Computed values

Ba2ZnBr3Cl3 (P3, no. 143) was studied in r2SCAN+rVV10, where its E_form equals -2.21 eV per atom.
L21 Cu2TiIn was studied in r2SCAN, from the Fermi surface, where its average unscreened plasma frequency equals 4.53 eV.
Within r2SCAN meta-GGA, ScRu2NbTe2 (P-4m2, no. 115) is found to have a net magnetization of 0.00 μB/atom.
CaHf2S4 (R-3m) was studied in r2SCAN+rVV10, where its cell volume per atom equals 20.4 A^3/atom.
Tl4V2O7 (P-3m1, no. 164) was studied in evGW0 from PBE, where its minimum vertical QP gap in eigenvalue-only self-consistent GW with fixed W (evGW0) equals 4.61 eV.
Within r2SCAN meta-GGA, RbKSn4 (Imm2, no. 44) is found to have a net magnetization of 0.00 μB/atom.
Within r2SCAN meta-GGA, CoNiBe2 (Pmc21) is found to have an E_form of -0.21 eV per atom.
Within r2SCAN meta-GGA, Ca2PdTiO6 (P2_1/m, no. 11) is found to have an ion-clamped dielectric constant of 8.13, a lowest optical phonon frequency at Γ of 108 cm^-1, a max. Gamma-point phonon frequency (incl. LO/TO splitting) of 764 cm^-1 and an average frequency ω_avg of the polar lattice vibrations of 144 cm^-1.
Sr2SnS4 (Ama2, no. 40) was studied in r2SCAN meta-GGA, where its ε∞ (r2SCAN) equals 4.82.
LuGaTe2 (Fd-3m, no. 227) was studied in PBEsol, at 300 K with vibrations, where its V(300 K) from PBEsol including phonons equals 29.13 A^3/atom.
Ag2Cd5In4Se12 (I222) was studied in HSE06 hybrid DFT, where its calculated direct band gap equals 1.38 eV.
Cs2GeAs2 (Ibam, no. 72) (temperature: 300) was studied in Boltzmann equation in PET-OMAD, on a structure that the potential relaxed and DFT didn't, where its Tr(κL)/3 at room temperature (BTE, ML interatomic potential) equals 0.64 W/m·K, its largest eigenvalue of the κl tensor at room temperature (MLIP + BTE) equals 1.19 W/m·K, its κL along the lowest-κ direction at room temperature (MLIP, BTE) equals 0.28 W/m·K, its κL,max/κL,min at room temperature (MLIP, BTE) equals 4.19, its average isotopically pure lattice thermal conductivity at room temperature (BTE, machine-learning potential) equals 0.65 W/m·K and its average phonon broadening relative to mode frequency at room temperature from the BTE with a machine-learning force field equals 5.0 %.